First-principles data

We ran PBEsol+SOC on CrLaCl₂F₄ (I4/mmm) ((001)-plane biaxial strain: +2%) and found that its magnetic moment is 0.37 μ_B/atom.